According to rev-vdW-DF2//r2SCAN+rVV10, SiH4 adsorbed on amorphous SiO₂ with 4.1 OH/nm² (supercell area of 1.45 nm²) (remark: not checked against measurements; one patch of a glass that a learned potential made; the slab has a lower form) has a molecular ΔE_ads (negative for binding) of -0.31 eV. At the r2SCAN+rVV10 level, bis(2,4-dimethylpentadienyl)ruthenium adsorbed on a full inhibitor layer of butanethiol (bound by BuSH → C4H9S* + ½ H2; 5.7 per nm²), less one molecule per cell, on bare Ru(0001) (1.57 nm² cell) (remark: not checked against measurements) shows a molecular ΔE_ads (negative for binding) of -0.68 eV. At the RPBE//r2SCAN+rVV10 level, 3-hexyne adsorbed on TiN(111) with θ(O) = 1 at the next N sites and θ(H) = 1/3 on top of the O (supercell area of 0.93 nm²) (remark: not checked against measurements) shows a molecular ΔE_ads (negative for binding) of 0.09 eV. According to ωB97M-V//r2SCAN+rVV10, bis(ethylcyclopentadienyl)ruthenium adsorbed on a full inhibitor layer of 1,2,4-triazole (bound by triazole + NH2* → C2H2N3* + NH3; 3.4 per nm²) on amorphous Si3N4 with 4.3 NH2 and 4.3 NH per nm² (1.16 nm² cell) (remark: not checked against measurements; one patch of a glass that a learned potential made; the slab has a lower form) has a molecular ΔE_ads (negative for binding) of -1.01 eV. At the r2SCAN+rVV10 level, tetrakis(dimethylamido)hafnium adsorbed on a full inhibitor layer of trimethoxy(phenyl)silane (bound by SiPh(OMe)3 → SiC9H13O3* + ½ H2; 1.3 per nm²) on W(110) (clean surface) (supercell area of 1.48 nm²) (remark: not checked against measurements) shows a molecular ΔE_ads (negative for binding) of -1.09 eV. According to r2SCAN+rVV10, HfCl4 adsorbed on a full inhibitor layer of acetic acid (bound by AcOH + OH* → C2H3O2* + H2O; 6.7 per nm²) on amorphous HfO2 with 6.7 OH per nm² (1.19 nm² cell) (remark: not checked against measurements; one patch of a glass that a learned potential made) has a molecular ΔE_ads (negative for binding) of -1.57 eV. According to rev-vdW-DF2//r2SCAN+rVV10, bis(diethylamino)silane adsorbed on a full inhibitor layer of butanethiol (bound by BuSH → C4H9S* + ½ H2; 5.9 per nm²), less one molecule per cell, on Mo(110) (clean surface) (supercell area of 1.54 nm²) (remark: not checked against measurements) has a molecular ΔE_ads (negative for binding) of -0.50 eV. According to optB88-vdW//r2SCAN+rVV10, Si2H6 adsorbed on (2×1)-reconstructed Si₀.₅Ge₀.₅(100) with each dimer atom capped by one H (supercell area of 1.22 nm²) (remark: not checked against measurements; one random arrangement of the alloy) has a molecular ΔE_ads (negative for binding) of -0.46 eV. According to optB88-vdW//r2SCAN+rVV10, aniline adsorbed on bare noncrystalline Al₂O₃ (supercell area of 1.11 nm²) (remark: not checked against measurements; one patch of a glass that a learned potential made) has a molecular ΔE_ads (negative for binding) of -1.82 eV.